First-principles data

crystal & case & method & remark & result \\
\hline
amorphous Si3N4 with 4.3 NH2 and 4.3 NH per nm² & etch step (*N)2(*NH)SiF + HCl(g) → (*N)(*NH)SiClF + *NH (HCl breaking the Si-N back bond (to *N)), at the Si that starts bonded to F at 1.61, N at 1.70, N at 1.78 and N at 1.82 Å, whose 1.78 Å bond breaks, 1.16 nm² cell & HSE06-D3(BJ)//r²SCAN+rVV10 & not checked against measurements; a proton is already shared or passed in the adsorbed state; one patch of a glass that a learned potential made; one site of one small amorphous model; the surface is metastable, as it has a lower form & adsorption energy before reaction (negative if bound) -1.17 eV \\
H-covered Si(001)-(2×1) with rebonded SB step edges, apart from the reacting sites & reaction B2H6(g) → BH3* + BH3(g) (dissociative adsorption) at two neighbouring rebonded atoms at a step's foot (bare Si and bare Si), periodic surface cell, 4.73 nm² & RPBE//r²SCAN+rVV10 & not checked against measurements & adsorption energy before reaction (negative if bound) 0.10 eV \\
OH-terminated α-cristobalite SiO$_{2}$(101) with 4.9 OH nm⁻² as single silanols & reaction O-Ta(NMe2)4* + NH2 → O-Ta(NMe2)3(NMeCH2)* + NH3 (hydrogen abstraction by a radical; following O-H* + Ta(NMe2)5 → O-Ta(NMe2)4* + HNMe2; the grafted Ta is bonded to one O of the surface), slab area 1.63 nm² per cell & HSE06-D3(BJ)//r²SCAN+rVV10 & not checked against measurements; no other adsorption site was searched & adsorption energy before reaction (negative if bound) -0.08 eV \\
Ge(111):H (1 H per top Ge) & etch step (*Ge)2GeCl2 + HCl(g) → (*Ge)GeCl3 + *GeH (HCl breaking the Ge-Ge back bond; once the site has reacted with 1 HCl), supercell cross-section 1.25 nm² & HSE06-D3(BJ)//r²SCAN+rVV10 with a ωB97M-V cluster correction & not checked against measurements & adsorption energy before reaction (negative if bound) -0.25 eV; reaction energy (from the separated reactants to the product) -0.01 eV \\